bare Cu(111), surface Cu atom (bonded to H and 9 Cu; level with the adsorbate-free surface's top heavy atom; one of 6 alike) beside reacted SnH4 (split into H2Sn (on Cu) and 2 × H (on Cu)), coverage 1.14 per nm²
functional: PBEsol ΔSCF on r2SCAN+rVV10 geometries
remark: its lab check passed, but had no case like this; other products may be lower
Cu 2p3/2 binding energy (referenced to the Fermi level, calibrated to one measured line): 932.71 eV
ΔEB(Cu 2p3/2) relative to the substrate line: -0.11 eV